Ba3GeO5 in I4/mcm / vdW-DF (remark: doubtful: it includes the strain energy of another functional's geometry) / formation enthalpy -2.67 eV/atom
MoO3-II, 2D slab, 2 layers / vdW-DF-cx / energy of cleavage 0.36 J/m2
MoPt2-type VNi2 / PBEsol / formation enthalpy -0.26 eV/atom
ordered In0.8Ga0.2Sb in Cm / PBE / average volume per atom 35.2 Å³/atom
ordered PbTe0.25Se0.75 in C2/m / PBE / average volume per atom 31.9 Å³/atom
Cu3Pt in Pm-3m / WC / DOS near EF (about ±0.2 eV) 0.444 states/eV per atom / average vF 5.926 10⁵ m/s
beta-ZrSi, Va_{Zr}^{0}, 24-atom cell, Si-rich / PBEsol / E_f 2.05 eV
TlAg in Pm-3m / PBE / shear modulus (VRH average) 3.25 GPa / Hill-averaged Young's modulus 9.51 GPa / Poisson's ratio (Voigt–Reuss–Hill average) 0.461